First-principles data

KTmSe<sub>2</sub> (space group R-3m); r2SCAN+rVV10; orientation-averaged dn/dp: 13.65 10⁻³ per GPa; max. stress optical coefficient (SOC): 8.83 per TPa; maximum M<sub>2</sub> (longitudinal acoustic mode): 8.13 10⁻¹⁵ s³/kg; highest value of the Brillouin figure n⁷p²/(ρv): 252 10⁻⁹ m² s/kg
Cs<sub>3</sub>Rb<sub>5</sub>(SeH)<sub>4</sub>I<sub>4</sub> (space group R3m); r2SCAN+rVV10; orientation-averaged dn/dp: 62.98 10⁻³ per GPa; maximum M<sub>2</sub> (longitudinal acoustic mode): 87.90 10⁻¹⁵ s³/kg; highest value of the Brillouin figure n⁷p²/(ρv): 385.5 10⁻⁹ m² s/kg
RbVCl<sub>6</sub> (space group C2/c); r2SCAN+rVV10; orientation-averaged dn/dp: 127.57 10⁻³ per GPa; max. stress optical coefficient (SOC): 168.8 per TPa; maximum M<sub>2</sub> (longitudinal acoustic mode): 936.19 10⁻¹⁵ s³/kg; highest value of the Brillouin figure n⁷p²/(ρv): 7245 10⁻⁹ m² s/kg
Cs<sub>2</sub>Te<sub>2</sub>S (space group P2<sub>1</sub>); r2SCAN+rVV10; orientation-averaged dn/dp: 157.78 10⁻³ per GPa; max. stress optical coefficient (SOC): 178.1 per TPa; maximum M<sub>2</sub> (longitudinal acoustic mode): 896.19 10⁻¹⁵ s³/kg; highest value of the Brillouin figure n⁷p²/(ρv): 12879.4 10⁻⁹ m² s/kg
BiAsO<sub>4</sub> (space group I4<sub>1</sub>/a); r2SCAN+rVV10; orientation-averaged dn/dp: -1.70 10⁻³ per GPa; max. stress optical coefficient (SOC): 27.6 per TPa; maximum M<sub>2</sub> (longitudinal acoustic mode): 3.39 10⁻¹⁵ s³/kg; highest value of the Brillouin figure n⁷p²/(ρv): 45.2 10⁻⁹ m² s/kg
In3GaS4 (space group Pm); r2SCAN+rVV10; orientation-averaged dn/dp: 79.86 10⁻³ per GPa; max. stress optical coefficient (SOC): 27.85 per TPa; maximum M<sub>2</sub> (longitudinal acoustic mode): 298.51 10⁻¹⁵ s³/kg; highest value of the Brillouin figure n⁷p²/(ρv): 3817 10⁻⁹ m² s/kg
orthorhombic InS; r2SCAN+rVV10; orientation-averaged dn/dp: 89.83 10⁻³ per GPa; max. stress optical coefficient (SOC): 41.09 per TPa; maximum M<sub>2</sub> (longitudinal acoustic mode): 404.10 10⁻¹⁵ s³/kg; highest value of the Brillouin figure n⁷p²/(ρv): 5103.3 10⁻⁹ m² s/kg
CdZn<sub>2</sub>(CN<sub>2</sub>)<sub>3</sub> (space group F222); r2SCAN+rVV10; orientation-averaged dn/dp: 7.62 10⁻³ per GPa; maximum M<sub>2</sub> (longitudinal acoustic mode): 4.14 10⁻¹⁵ s³/kg; highest value of the Brillouin figure n⁷p²/(ρv): 226.6 10⁻⁹ m² s/kg
CsRbMgGeTe4 (space group C2); r2SCAN+rVV10; orientation-averaged dn/dp: 121.10 10⁻³ per GPa; max. stress optical coefficient (SOC): 111.76 per TPa; maximum M<sub>2</sub> (longitudinal acoustic mode): 581.22 10⁻¹⁵ s³/kg; highest value of the Brillouin figure n⁷p²/(ρv): 5140 10⁻⁹ m² s/kg
orthorhombic Y<sub>2</sub>TiO<sub>5</sub> (space group Pnma); r2SCAN+rVV10; orientation-averaged dn/dp: 1.76 10⁻³ per GPa; max. stress optical coefficient (SOC): 3.90 per TPa; maximum M<sub>2</sub> (longitudinal acoustic mode): 0.63 10⁻¹⁵ s³/kg; highest value of the Brillouin figure n⁷p²/(ρv): 59.0 10⁻⁹ m² s/kg
CsLaIn<sub>4</sub>I<sub>8</sub> (space group I-4); r2SCAN+rVV10; orientation-averaged dn/dp: 97.58 10⁻³ per GPa; maximum M<sub>2</sub> (longitudinal acoustic mode): 397.03 10⁻¹⁵ s³/kg; highest value of the Brillouin figure n⁷p²/(ρv): 3136 10⁻⁹ m² s/kg
Pb<sub>2</sub>GeS<sub>4</sub> (space group P2<sub>1</sub>); r2SCAN+rVV10; orientation-averaged dn/dp: 83.34 10⁻³ per GPa; max. stress optical coefficient (SOC): 78.8 per TPa; maximum M<sub>2</sub> (longitudinal acoustic mode): 381.23 10⁻¹⁵ s³/kg; highest value of the Brillouin figure n⁷p²/(ρv): 6956.7 10⁻⁹ m² s/kg
rhombohedral BaTiO<sub>3</sub>; r2SCAN+rVV10; orientation-averaged dn/dp: 13.26 10⁻³ per GPa; max. stress optical coefficient (SOC): 79.93 per TPa; maximum M<sub>2</sub> (longitudinal acoustic mode): 31.06 10⁻¹⁵ s³/kg; highest value of the Brillouin figure n⁷p²/(ρv): 1279 10⁻⁹ m² s/kg
K2TlP7 (space group Cc); r2SCAN+rVV10; orientation-averaged dn/dp: 136.11 10⁻³ per GPa; max. stress optical coefficient (SOC): 131.3 per TPa; maximum M<sub>2</sub> (longitudinal acoustic mode): 439.16 10⁻¹⁵ s³/kg; highest value of the Brillouin figure n⁷p²/(ρv): 5109.6 10⁻⁹ m² s/kg
chalcopyrite ZnGeAs<sub>2</sub>; r2SCAN; orientation-averaged dn/dp: -37.27 10⁻³ per GPa; max. stress optical coefficient (SOC): 20.76 per TPa; maximum M<sub>2</sub> (longitudinal acoustic mode): 112.89 10⁻¹⁵ s³/kg; highest value of the Brillouin figure n⁷p²/(ρv): 4504.1 10⁻⁹ m² s/kg
ganomalite-type Ca<sub>2</sub>Pb<sub>3</sub>Si<sub>3</sub>O<sub>11</sub>; r2SCAN+rVV10; orientation-averaged dn/dp: 15.96 10⁻³ per GPa; max. stress optical coefficient (SOC): 4.89 per TPa; maximum M<sub>2</sub> (longitudinal acoustic mode): 11.81 10⁻¹⁵ s³/kg; highest value of the Brillouin figure n⁷p²/(ρv): 225 10⁻⁹ m² s/kg